DFT results

Q: What does r2SCAN with a full core hole give for an O atom (neighbours Ga at 1.85 Å (which has 4 O), Ga at 1.89 Å (4 O), Zn at 1.91 Å (3 O)) in low-density non-crystalline InGaZnO4 (mass density 4.75 g/cm³) (pristine structure from quench run 2, 1 eV line broadening, absolute energy scale set by the measured peak of ZnO) (remark: not checked against measurements; a learned potential made the glass)?
A: The O K-edge XAS peak cross-section (1st of 2 peaks) is 1.69 Mb and the O K-edge XAS peak cross-section (peak 2 of 2) is 0.55 Mb.